Computed values

1. α-zinc phosphide, under an applied pressure of 20 GPa: DFT-r2SCAN change in volume -16.46 %
2. pyrite-type palladium diselenide, sheared by +1.8% between the [110] and [001] axes: mBEEF energy relative to the unstrained cell 0.590 meV/atom, shear stress 0.521 GPa
3. Ti6NiAl (Pm-3), +0.5% biaxial strain in the (001) plane: DFT-PBEsol volume 15 Å³/atom
4. thortveitite-type indium disilicate: DFT (LDA) (remark: doubtful: it includes the strain energy of another functional's geometry) formation energy -2.5 eV/atom
5. FeCu4Ni4 (I4/mmm): PET-OMat-S (machine-learned potential) formation energy 0.0 eV/atom
6. SnAlSc₆ (#123), sheared by +4.5% between the [001] and [100] axes: r2SCAN-L density of states within about 0.2 eV of the Fermi level 1.763 states/eV per atom, energy relative to the unstrained cell 7.458 meV/atom, shear stress 2.332 GPa
7. C₆H₆N₂OS₂ (#4), under an applied pressure of 0.5 GPa: HSE06+D3(BJ) calculated smallest direct gap 2.730 eV
8. ScRbSSe (#160), with the lattice vectors of KScSSe: SevenNet-l3i5 (machine-learned potential) elastic constant C44 35.59 GPa, Poisson's ratio (Hill average) 0.286, longitudinal speed of sound in a polycrystal 4.861 km/s, transverse speed of sound in a polycrystal 2.661 km/s, elastic Debye temperature 303.3 K
9. TiCr2Ag9 (P4/mmm): DFT-r2SCAN bulk modulus 99 GPa
10. Co₆ZrP₄ (#187): DFT-r2SCAN calculated band gap 0.0 eV
11. InSbSe₂ (#123): revTPSS (remark: doubtful: it includes the strain energy of another functional's geometry) formation energy -0.3 eV/atom
12. PtNi₃Cr₆ (#38), under an applied pressure of 8 GPa: DFT-r2SCAN volume 11 Å³/atom
13. Ba3N (Cmme): r2SCAN+D3(BJ) formation energy -0.3 eV/atom
14. Bi₂CoO₆ (#162): DFT-PBEsol calculated band gap 0.0 eV
15. Bi₂SbS₄ (#74): PET-OMat-S (machine-learned potential) (remark: without LO-TO splitting) highest zone-center phonon frequency 260 cm-1
16. YGa5AlN7 (R3m), on the lattice of YSc5AlN7: DFT-PBEsol (remark: doubtful) hole mass (harmonic mean over directions) 1.276 m_e